{"formula": "In2GaSb3", "sg": "P3m1", "case": "+1.5% biaxial strain in the (10-10) plane", "xc": "SevenNet-l3i5 (machine-learned potential)", "volume [Å³/atom]": 35.0}
{"formula": "TaSiC₂", "sg": "P3m1", "xc": "PET-OMat-S (machine-learned potential)", "volume [Å³/atom]": 12.4}
{"formula": "BaCd4La", "sg": "F-43m", "case": "+0.75% uniaxial strain along [001]", "xc": "PET-OMAD-S (machine-learned potential)", "volume [Å³/atom]": 26.8}
{"formula": "PdNi₃Si₄", "sg": "Pm", "xc": "GFN1-xTB (tight binding)", "remark": "doubtful: it relaxed to a cell whose proportions differ from the given one's by over 8%", "volume [Å³/atom]": 14.4}